DFT results

r²SCAN+SOC predicts that a (100)-oriented LaCa₅N₄ surface in #12 (d_slab = 15.2 Å) has a surface energy per unit area of 0.6 J m⁻².
r²SCAN+SOC gives SnPtY in #189 (remark: doubtful: it includes the strain energy of another functional's geometry) a ΔHf of -1.2 eV/atom.
HSE06 predicts that MgCd3HgSeTe4 in Cm has a mass per unit volume of 5.669 g/cc, an average distance from each atom to its closest neighbor of 2.754 Å, a lattice parameter a of 23.76 Å, a lattice constant b of 4.578 Å, a c of 6.444 Å and a conventional-cell β of 105.7 deg.
PET-OMAD-S (machine-learned potential) gives Nb₂Ti₂ZrN₅ in #107 a V/N of 10 Å3/atom.
HSE06 gives a (0001)-oriented SnPd₂Ti₂ surface in #166 (d_slab = 14.2 Å) a net spin moment of 0.3 μ_B/atom.
HSE06 gives an isolated sheet of ordered PtS₁.₅Se₀.₅ a computed max. energy gap near EF of 2.369 eV and a computed gap between the highest occupied and lowest unoccupied levels of 2.369 eV.
r2SCAN predicts that PbCaBa₂Se₄ in #10 has a Voigt–Reuss–Hill shear modulus of 25.39 GPa, an E_Hill of 64.00 GPa, a Poisson's ratio from the Hill-averaged bulk and shear moduli of 0.260, a longitudinal wave velocity of the polycrystalline aggregate of 3.805 km s⁻¹, an aggregate shear-wave velocity VS of 2.166 km s⁻¹ and a Debye temperature from elastic constants of 225.5 K.
rev-vdW-DF2 predicts that Hf substituting for Sc (11-fold site) in Sc6RuTe2 in P31m (1 in 18) has a DOS near EF (about ±0.4 eV) of 0.929 states/eV per atom.
HSE06 predicts that a neutral native Ti interstitial (Tiᵢ) in VTi₂ZrS₈ in #2 (supercell size: 36 atoms, reference: pure elements) (remark: doubtful: it includes the strain energy of another functional's geometry) has a defect formation enthalpy ΔHf of -6.5 eV.
r²SCAN+rVV10 predicts that Pb replacing Pd (PbPd) in PdTa in #129 (substituted fraction x = 1/16) has a substitution energy of 2.2 eV.
HSE06 gives ordered PdSi₀.₅Ge₀.₅Se₃ in #8 a strong-absorption onset (α = 10 μm⁻¹) of 2.413 eV, a power reflection coefficient at 589 nm of 31.55 %, a refractive index n (λ = 589 nm) of 3.561, an extinction coefficient at 589 nm of 0.077, a refractive index n (λ = 193 nm) of 2.279 and an extinction coefficient at 193 nm of 1.744.
HSE06 predicts that Zn₂TlCsSb₂ in #164 has a lattice parameter a of 4.565 Å, a c of 11.09 Å, a mass per unit volume of 5.907 g/cc, an average distance from each atom to its closest neighbor of 3.021 Å and a smallest interatomic separation of 2.638 Å.
r2SCAN predicts that NiCo₅Mn₄ in #123 has a net spin moment of 2.0 μ_B/atom.
MACE-MPA-0 (machine-learned potential) predicts that Al replacing Mg (AlMg) in In₃TiMg₂S₈ in #166 (substituted fraction x = 1/4) has a substitution energy of 1.2 eV.
r2SCAN predicts that In substituting for W in WAlO4 in Cmmm (1 in 4) (remark: doubtful: a missing or small moment may come from starting with too little spin, or none) has a DOS near EF (about ±0.4 eV) of 0.122 states/eV per atom.
PBEsol predicts that PbCsBr₃ in #63 has a computed max. energy gap near EF of 2.651 eV and a computed gap between the highest occupied and lowest unoccupied levels of 2.651 eV.
PBEsol gives a (110)-oriented Y₃Mg₂Ca surface in #123 (d_slab = 10.6 Å) a surface energy per unit area of 0.9 J m⁻².
HSE06 predicts that the (10-10) surface of CaCu2Al in P63/mmc (3.6 Å film) has a computed electronic band gap of 0.0 eV.
r2SCAN predicts that Cu₂Au₅CoSc₈ in #139 (remark: doubtful: it includes the strain energy of another functional's geometry) has a mixing energy relative to Sc₄Au₃Cu and Sc₄Co₃Cu in the P4/mmm structure of 5.472 meV atom⁻¹.
r2SCAN gives Ga substituting for Ti (site 2 of 2) in Sr4Ti3O10 in I4/mmm (16.7% Ga) (remark: doubtful: the moment doesn't fit the electron count, so bands are partly filled on this k-mesh) a cell spin magnetic moment of 0.875 μ_B and a largest single-site spin moment (m_max) of 0.103 μ_B.
MS-PBEl predicts that Nb₄TaSr₂CO₈ in #5 (dopants far apart) has a DOS near EF (about ±0.4 eV) of 0.184 states/eV per atom.
HSE06 gives a (001) film of TlCO2H (about 9 Å thick, with Se for the outermost O) a valence band maximum below the vacuum level of 6.2 eV.
r²SCAN+D3(BJ)-ATM+SOC predicts that Lu replacing Mg (LuMg) in antifluorite Mg₂Ge (substituted fraction x = 1/32) has a substitution energy of -0.1 eV.
r2SCAN predicts that SnPb₃S₄ in #12 has a lattice parameter a of 13.92 Å, a lattice constant b of 4.197 Å, a c of 7.273 Å, a mass per unit volume of 6.896 g/cc, an average distance from each atom to its closest neighbor of 2.941 Å and a conventional-cell β of 100.0 deg.
SevenNet-0 (machine-learned potential) gives ZnCu₆ in #148 a V/N of 12 Å3/atom.
WC predicts that MoW₄Ta in #164 has a computed electronic band gap of 0.0 eV.
SG4 predicts that SnTa₃ in #223 has a computed electronic band gap of 0.0 eV. In experiments on SnTa3 (Pm-3n), the band gap is 0 eV (A15, a metal, no gap).
WC predicts that Cu replacing Ga (CuGa) in GaAu₂BaGe in #67 (substituted fraction x = 1/6) has a DOS near EF (about ±0.4 eV) of 0.495 states/eV per atom.
MACE-MPA-0 (machine-learned potential) predicts that a neutral H interstitial in PtNi6Ge in P-6m2 (24-atom cell, from the pure elements) has a defect formation enthalpy ΔHf of -0.2 eV.
r2SCAN predicts that Au substituting for Hg (site 1 of 2) in Hg2GeSiAs4 in I-4 (1 in 8) has a lattice parameter a of 5.947 Å, a c of 11.12 Å, an average bond length at the dopant site (4 nearest neighbors) of 2.534 Å and a ΔV/V (per-atom volumes) of -0.867 %.
r2SCAN predicts that a (110)-oriented Ga₃ZnCo₄ surface in #123 (d_slab = 10.0 Å) has a DOS near EF (about ±0.2 eV) of 0.669 states/eV per atom.
r²SCAN+SOC predicts that a (112̄0)-oriented Sc₂AsSe surface in #166 (d_slab = 9.5 Å) (remark: doubtful: it includes the strain energy of another functional's geometry) has a surface energy per unit area of 1.2 J m⁻².